DFT results

At the DFT-PBE level, a neutral vacant nitrogen site (site 1 of 2) in ditantalum nitride in #162 (27-site supercell, μ_N at the N-rich limit) shows a formation energy of 3.1 eV.
At the optB88-vdW level, a neutral vacant germanium site (site 9 of 9) in ordered Ge₀.₇₅Si₀.₂₅ in #156 (36-site supercell, μ_Si at the Si-rich limit) (remark: doubtful: it includes the strain energy of another functional's geometry) shows a formation energy of 2.2 eV.